Calculated properties

compound; space group; case; functional; Ziman resistivity ρe-ph at T = 77 K [μΩ cm]
rhombohedral Re2C; R3m; spin-orbit: if heavy; the Boltzmann equation for a metal (r²SCAN, scaled by Ziman's formula, with PBEsol's spin-orbit correction); 2.32
Sc3Sb2Te; I4/mmm; -; the Boltzmann equation for a metal (r²SCAN, scaled by Ziman's formula, with PBEsol's spin-orbit correction); 3.36